Calculated properties

[r2SCAN+rVV10] bare a-Al2O3, etch step HF(g) → F (on 1 Al) + H (on 1 O) (HF splitting its H-F bond, starting over Al and O), A = 1.11 nm² per surface cell (remark: one patch of a glass that a learned potential made): ΔZPE_ads (before reaction) = 0.07 eV, zero-point vibrational energy correction to the reaction energy, separated reactants to product = 0.11 eV
[r2SCAN+rVV10] w-Ga0.685Sc0.315N with a 180° domain wall on (10-10), zigzag inversion domain wall IDB*, one random distribution of the alloying elements, 216 sites in the model (remark: not checked against measurements): domain wall formation energy per unit area = 219 mJ/m², average activation energy per unit wall area for moving a flat domain wall by one step = 347 mJ/m²